Computed values

ZrMn2C2 (P-3m1)
functional: DFT (r2SCAN)
DOS at EF: 0.37 per eV per atom

N3SnZr4 (P6_3/mmc, no. 194)
functional: DFT (r2SCAN)
DOS at EF: 0.36 per eV per atom

Cr5RhIr6 (Immm)
functional: DFT (r2SCAN)
DOS at EF: 0.82 per eV per atom

AgCa2In5Pd2 (P4/mbm, no. 127)
functional: DFT (r2SCAN)
DOS at EF: 0.42 per eV per atom